First-principles data

Formula & Symmetry & Functional & Conduction-band effective mass [m_e] \\
\hline
pentabismuth heptaoxide nitrate & P21/c & r²SCAN & 4.20 \\
PaPb2Cs3S6 & C2/m & r²SCAN+rVV10 & 21.00 \\
NbCoBa2O6 & I4/mmm & r²SCAN+U & 3.60 \\
InNaS2 & R-3m & r²SCAN & 0.44 \\
CaCuO(AsO4) & P212121 & r²SCAN & 6.60 \\
CrTeBr & P3m1 & r²SCAN+rVV10 & 1.20 \\
Cs2H2Po & C2/c & r²SCAN+rVV10 & 0.65 \\
LuBa3B9O18 & P63/m & r²SCAN & 0.54 \\
BaGeO4H2 & Cc & r²SCAN & 0.45 \\
Na2VO9S2 & P212121 & r²SCAN+U & 14.00 \\
PtPTe & Pbcn & r²SCAN+rVV10 & 0.99 \\
RhZnSr2O6 & I4/m & r²SCAN & 1.60 \\
MnNiCa2O6 & P312 & r²SCAN+U & 3.60 \\
AgLi2IBr2 & Cmc21 & r²SCAN+rVV10 & 0.38 \\
RuTlCs2OF5 & I4mm & r²SCAN & 40.00 \\
LaBaLiSe3 & Cmcm & r²SCAN+rVV10 & 0.53 \\
SnP2O3Cl8 & P-1 & r²SCAN+rVV10 & 1.10 \\
MoZrBaN4 & P21/m & r²SCAN & 1.30 \\
C10H15N5O4 & P21 & r²SCAN+rVV10 & 3.00 \\
C14H20N2O2S & P21 & r²SCAN+rVV10 & 15.00 \\
RuSrSbO6 & P312 & r²SCAN & 3.10 \\
BaCa2OsO6(O2) & P-1 & r²SCAN & 1.00 \\
Li6GeO4Br2 & F-43m & r²SCAN & 0.48 \\
NaSr2NpTe4 & P2/m & r²SCAN+rVV10 & 0.42 \\
Dy2PrK3Te6 & C2/m & r²SCAN+rVV10 & 0.49 \\
CdAg5Cl12 & P-1 & r²SCAN+rVV10 & 44.00 \\
beryllium phosphate & C2/c & r²SCAN & 0.54 \\
MoCoSr2O6 & Fm-3m & r²SCAN+U & 1.90 \\
RhMnKCl6 & P312 & r²SCAN+U+rVV10 & 6.30 \\
Tb3OsO7 & Cmcm & r²SCAN & 1.60 \\
PuRbBrCl3 & C2/m & r²SCAN+rVV10 & 12.00 \\
HoBiAs2O8 & I-4m2 & r²SCAN & 0.60 \\